DFT results

Calculations on an O atom (bonded to C and Si, and to Si of the surface; O-C 1.43 Å, O-Si 1.85 Å, O-surface Si 1.87 Å) of intact adsorbed Si(nPr)(OMe)3 on dried amorphous SiO2 substrate with exposed, strained silicon sites and 1.4 × 10¹⁴ free OH groups per cm² (areal coverage of 0.69 per square nanometer) with HSE06 ΔSCF on r2SCAN+rVV10 geometries (remark: its lab check passed, but had no case like this; one small patch, and a learned potential made the glass; the surface is metastable, as it has a lower form) yield a binding energy E_b of the oxygen 1s level with respect to the vacuum level of the surface without adsorbates (calibrated to one measured line) of 539.00 eV and a ΔE_B(O 1s) relative to the substrate line of 0.84 eV.
With RPBE//rev-vdW-DF2, we obtain for HI* → H* + I* on N/Ti-terminated TiN(100) (remark: not checked against measurements) a reaction energy with each species adsorbed separately of -1.29 eV.
With ωB97M-V without VV10//ωB97X-D3(BJ), we obtain for gaseous SiH2(SH) (name: dihydrido(sulfanyl)silicon) an electric dipole moment of 0.84 D.
With ωB97M-V/SMD//B3LYP-D4 with no outer waters, we obtain for C2O4²⁻ in aqueous solution (singlet; ligand, in any protonation state: oxalate) a charge of the most negative donor atom in the intrinsic atomic orbital basis of -0.78 e.
With LAK on r2SCAN geometries, we obtain for an O atom (bonded to 1 In, 1 Ga and 1 Zn; 3.17 Å from the defect) at an O vacancy (charge 0; the missing O was bonded to 1 In, 1 Ga and 1 Zn; nearest metals Zn at 1.4 Å, Ga at 1.7 Å, In at 1.9 Å, Zn at 2.8 Å and Zn at 3.4 Å) in amorphous InGaZnO4 of low density (5.53 g/cm³) (remark: such values missed their lab check; a learned potential made the glass) an oxygen-17 quadrupolar coupling C_Q of 5.71 MHz.
Calculations on gaseous Cu(acac) (name: (acetylacetonato)copper) with r2SCAN-D4//ωB97X-D3(BJ) (remark: not checked against measurements) yield an adiabatic electron affinity E_ea of 0.51 eV and a vertical electron detachment energy of the anion of 1.13 eV.
With optB88-vdW//r2SCAN+rVV10, we obtain for the reaction HfCl4 → HfCl2* + Cl* + Cl* (in which further bonds part too) on pristine Ta(110) (surface cell area 1.23 nm²) (remark: r2SCAN+rVV10 missed its lab check on barriers; a higher saddle may lie on the way) an apparent barrier (transition state vs. separated reactants) of -2.76 eV and a maximum barrier from a local minimum on the reaction path of 0.04 eV.
Calculations on a 180° domain wall of (100) orientation in HfO2 in its polar orthorhombic Pca2_1 structure (tetragonal pattern retained, half-cell shift of the polar layers, ε_a = -3% and ε_b = 0% normal to the polar axis) with r2SCAN+rVV10 (remark: not checked against measurements) yield a polarization change across the domain wall, O staying in its cation tetrahedron of 116.4 μC cm⁻² and a dilation across the domain wall of -1 pm.
With r2SCAN+rVV10, we obtain for the reaction Si-Si + H2 → Si-H + H-Si of one molecule with one Si-Si bond in H12Si108 model of a-Si:H with 10% H (at one 2.36 Å bond picked as typical, with the attacked Si bonded to 4 Si, and the leaving Si to 4 Si at angles of 88°, 102° and 111° to the bond, with the molecule beside it, before it reacts) (remark: a learned potential made the glass) a Bader effective charge of the Si being attacked of -0.01 e, a Bader charge on the leaving Si atom of 0.04 e, a Bader charge of the molecule-derived attacking H of -0.01 e and a net atomic charge of the transferred H from Bader analysis of -0.06 e.
With CCSD(T) with measured sublimation enthalpies and rev-vdW-DF2's formation energy of the solid, we obtain for the reaction 2 Al(C2H5)3(g) + 1/2 [RhCl3]2(g) → RhAl(s) + AlCl3(g) + 3 C2H4(g) + 3 C2H6(g) a ΔH_rxn(298 K) of -7.51 eV.
Calculations on the reaction Ru(tmm)(CO)3 → C7H5O3Ru* + H* (by C-H scission; Ru(tmm)(CO)3 = tricarbonyl(trimethylenemethane)ruthenium) at a full inhibitor layer of butylphosphonic acid (bound by BuPO3H2 → PC4H10O3* + ½ H2; 5.9 per nm²), less one molecule per cell, on pristine Mo(110) (10 Pa gas pressure, 1.54 nm² cell) with transition-state theory on rev-vdW-DF2//r2SCAN+rVV10 (remark: not checked against measurements; from a constrained structure, not a true saddle; the inhibitors move aside, over an unknown barrier; the reference layer relaxed to a lower form; with estimated vibrations) yield a decadic logarithm of the rate coefficient in s⁻¹ for reaction out of the adsorbed state at 250 °C of -43.7.
With PBEsol on rescaled r2SCAN geometries, we obtain for a suspended (100)-oriented film, 0.54 nm in thickness, of copper in Fm-3m (3-monolayer film, J ∥ [001], 300 K) (remark: not checked against measurements) a ballistic conductance per unit width of 8.29 G₀/nm, a conductance per unit cross-section in the ballistic limit of 1.20 ×10¹⁵ S/m², a bulk-normalized ballistic conductance per area of 1.08 and a (σ/τ)/(σ/τ)_bulk at equal constant τ of 1.04.
Calculations on the 180° domain boundary on (31-40) in wurtzite ZnS (IDB* model, kink interval 3½ cells, step mechanism: kink motion, biaxial strain (in the plane perpendicular to the polarization axis): +4%) with r2SCAN+rVV10 (remark: not checked against measurements) yield a domain wall energy per unit area of 133.6 mJ/m², an E_a for one-step motion of the whole domain wall, per unit area of 50.5 mJ/m², an activationless field for motion of the whole domain wall at 0 K of 18 MV/cm and a polarisation difference between the two domains separated by the wall of 116.5 μC cm⁻².
Calculations on the Σ3 [1-10] asymmetric tilt grain boundary with boundary planes (44-5) and (-2-27) in bcc W with GGA-PBEsol (remark: the same calculation in r2SCAN missed its lab check) yield a γ_GB of 1.143 J m⁻².
Calculations on gaseous GaClI2⁻ (doublet, anion of: chlorodiiodogallium) with ωB97X-D3(BJ) yield a gallium–chlorine distance of 2.245 Å, a gallium–iodine distance (centre to ligand) of 2.599 Å, a minimum Cl-Ga-I angle of 107 degrees, a largest chlorine–gallium–iodine bond angle of 108 degrees and an I–Ga–I angle of 109 degrees.
Calculations on S penetration into NiSi(111) (Ni/Si termination) (axes b < a < c, 1.3 S atoms/nm², from its most stable site on the surface to that up to 2.15 Å deep) with BEEF-vdW on rescaled rev-vdW-DF2 geometries (remark: not checked against measurements; the saddle leads to a state with a displaced host atom) yield an effective barrier for the overall process, ZPE not included of 4.33 eV.
With r2SCAN+rVV10, we obtain for GaMe2Cl adsorbed on hydroxylated α-Al2O3(0001), with 15.3 bridging OH per nm² (associative (non-dissociative) adsorption at 0.73 nm⁻²) a shortest Ga_ads–O_surf bond distance of 2.06 Å, a d_min(H···Cl) for O-H···Cl hydrogen bonds donated by the surface of 2.10 Å, a largest Ga-Cl bond length change, adsorbed minus free molecule of 0.132 Å and a largest Ga-C bond length change, adsorbed minus free molecule of 0.025 Å.
With PBE0-D3(BJ)//ωB97X-D3(BJ), we obtain for the gas-phase dissociation GeMe(CF3) → Ge(CF3) + CH3 (remark: not checked against measurements) a bond dissociation energy (BDE) at 0 K of 2.77 eV.
With PBE0-D3(BJ)//ωB97X-D3(BJ), we obtain for the dissociation of CF2I into CFI and F in the gas phase (remark: not checked against measurements) a bond dissociation energy (BDE) at 0 K of 4.31 eV.
Calculations on D022 TaNi3 in I4/mmm with RPBE + Boltzmann transport (remark: the same calculation in r2SCAN missed its lab check) yield a ρ_a(673 K), phonon-limited of 22.6 μΩ·cm, a phonon-limited electrical resistivity along c at 673 K of 32.2 μΩ·cm and a ρ_ph,avg at 673 K (average over directions) of 25.1 μΩ·cm.
Calculations on a single gas-phase pair of neutral Co and Tl atoms (lowest-energy state found, zero impact parameter, as a function of c.m. collision energy) with scalar-relativistic PBE0 (remark: not checked against measurements; lacks spin-orbit coupling, which matters here) yield a r_min(E = 1 eV) of 2.002 Å, a r_min(E = 3 eV) of 1.878 Å, a r_min(E = 10 eV) of 1.662 Å, a r_min(E = 30 eV) of 1.421 Å and a r_min(E = 100 eV) of 1.140 Å.
With r2SCAN molecular dynamics, we obtain for one impact of a neutral 15 eV Ar atom on pristine Ru(0001) (θ_i = 0° from the normal, aim point 0.1 Å off the topmost Ru, impact parameter b = 0.10 Å (top Ru) and 1.48 Å (Ru, 2.0 Å deep), T_slab = 0 K) (remark: not checked against measurements; one trajectory, not a mean) a number of substrate bonds left broken of 0.00.
With r²SCAN, we obtain for an O atom (neighbours Ga at 1.87 Å (which has 3 O), Zn at 2.06 Å (4 O), In at 2.17 Å (5 O), Zn at 2.24 Å (4 O); 3.23 Å from the defect) at an O vacancy (charge +1; the missing O was bonded to 2 Ga and 1 Zn; nearest metals Ga at 1.6 Å, Zn at 2.2 Å, Ga at 2.7 Å, Zn at 2.9 Å and Ga at 3.4 Å) in a-InGaZnO (In:Ga:Zn = 2:1:2) (remark: a learned potential made the glass; this form is never the stable one in HSE06) a local s spin magnetization inside the PAW sphere of 0.003 electrons and a p component of the local spin magnetization in the PAW sphere of 0.048 electrons.
With r2SCAN+rVV10, we obtain for an Al atom (bonded to 3 N) of gaseous tris(diethylamido)aluminium (Al(NEt2)3) (isolated molecule) a shortest Al–N bond length of 1.78 Å and a longest Al–N bond length of 1.79 Å.